Calculated properties

Q: What does RPBE give for Nb₃TiN₄ [P6̄m2]?
A: The average DOS within approximately ±0.2 eV of the Fermi level is 0.349 states/eV per atom.

Task: estimate the PBEsol result for SrPd₂As₂ [I4/mmm] (biaxially strained by +2% in the (001) plane) (remark: doubtful: the k-mesh, or the interpolation on it, may be too coarse).
Answer: average DOS within approximately ±0.2 eV of the Fermi level 0.391 states/eV per atom